{"compound": "crystalline CrPt on amorphous HfO2", "method": "r²SCAN", "remark": "a learned potential made the glass; this method failed its lab check", "effective workfunction Φ_eff [eV]": 4.455}
{"compound": "crystalline Ta3Pt on amorphous HfSiO4 with 4.5 O/nm² between them", "method": "r²SCAN", "remark": "a learned potential made the glass; this method failed its lab check", "effective workfunction Φ_eff [eV]": 4.409}
{"compound": "crystalline HfTaN2 gate electrode on HfO2, with 7 O/nm² at the interface", "method": "r²SCAN", "remark": "a learned potential made the glass; this method failed its lab check", "effective workfunction Φ_eff [eV]": 4.453}
{"compound": "crystalline Pt3Hf gate electrode on HfO2, with 7 O/nm² at the interface", "method": "r²SCAN", "remark": "a learned potential made the glass; this method failed its lab check", "effective workfunction Φ_eff [eV]": 5.313}
{"compound": "largely disordered LuTc on amorphous HfO2 with 2 O/nm² between them", "method": "r²SCAN", "remark": "a learned potential made the glass; this method failed its lab check", "effective workfunction Φ_eff [eV]": 3.552}
{"compound": "Pt3Ta gate electrode on HfSiO4", "method": "r²SCAN", "remark": "a learned potential made the glass; this method failed a lab check: effective work function on HfO₂", "effective workfunction Φ_eff [eV]": 4.916}
{"compound": "Al3Pt gate electrode on HfO2", "method": "r²SCAN", "remark": "a learned potential made the glass; this method failed a lab check: effective work function on HfO₂", "effective workfunction Φ_eff [eV]": 3.468}
{"compound": "CaPb gate electrode on HfO2", "method": "r²SCAN", "remark": "a learned potential made the glass; this method failed a lab check: effective work function on HfO₂", "effective workfunction Φ_eff [eV]": 3.299}